Simulation summary

YSc4N5 (I4/m, tetragonal) by PBEsol → enthalpy of formation -2.01 eV per atom